Q: What does HSE06 on r2SCAN geometries give for an H atom (of a hydroxyl; nearest O at 0.999 and 1.60 Å; its O has Zn at 1.91 Å (which has 5 O), In at 2.15 Å (6 O), In at 2.59 Å (6 O)) at interstitial H (charge -1; as a hydroxyl; nearest metals Zn at 2.3 Å, In at 2.4 Å, In at 2.5 Å, In at 3.0 Å and In at 3.2 Å) in In-Ga-Zn oxide (amorphous, 3:1:1 metal atomic ratio) (remark: such values missed their lab check, which had only other elements; a learned potential made the glass; it may ionize in a larger cell; metals trap two of the electrons, and in HSE06 such forms are almost never as stable as charge +1)?
A: The ²H quadrupole coupling constant C_Q is 0.189 MHz and the quadrupolar asymmetry parameter η<sub>Q</sub> is 0.08.

Task: estimate the optB86b-vdW result for a single SnSe<sub>2</sub> sheet placed on a single polar sheet of CuBiP<sub>2</sub>Se<sub>6</sub> (√3×√3 on 1×1 cells, rotated by 30°, the polar layer strained to fit, the polar layer's dipole towards SnSe2, which lies on its side with the Cu) (remark: not checked against measurements).
Answer: SnSe<sub>2</sub> CBM referenced to the vacuum level on the polar-layer side -5.440 eV